Calculated properties

According to r²SCAN+rVV10, HoMg (100)/VN (100) has a work of separation of 2.54 J/m², a shortest distance across of 2.25 Å and a contact potential of -0.651 eV.